crystal	system	method	result
intermediate in the aqueous oxidation of the Si-Ge bond of SiH2(OH)-GeH3 (a cluster model of SiGe) by H2O2 with HF	3 further explicit waters, etchant at 1 mol/L, its parts already together, multistep oxidation; at this point: adduct	ωB97M-V/SMD//B3LYP-D4	Wiberg index of the scissile Si–Ge bond to the leaving group 0.96; charge of the central Si in Knizia's intrinsic atomic orbital scheme 0.85 e; IAO atomic charge on the departing Ge atom 0.21 e
first transition structure for hydrolytic Si–Ge bond scission aided by NH3 in SiH3-GeH3 (a molecular model of SiGe) in aqueous medium	3 further explicit waters, etchant at 1 mol/L, direct path with no adduct; at this point: Si-O forms, Si-Ge breaks and H transfer	ωB97M-V/SMD//B3LYP-D4	Wiberg index of the scissile Si–Ge bond to the leaving group 0.74; charge of the central Si in Knizia's intrinsic atomic orbital scheme 0.68 e; IAO atomic charge on the departing Ge atom 0.01 e; bond order (Wiberg) of the nascent Si–O bond 0.36
INT1 for NH3-aided hydrolysis of the Si–Ge bond in SiH(OH)2–GeH3 (SiGe cluster model) in water	3 further explicit waters, etchant at 1 mol/L, associative path; at this point: adduct	ωB97M-V/SMD//B3LYP-D4	Wiberg index of the scissile Si–Ge bond to the leaving group 0.85; charge of the central Si in Knizia's intrinsic atomic orbital scheme 1.28 e; IAO atomic charge on the departing Ge atom 0.09 e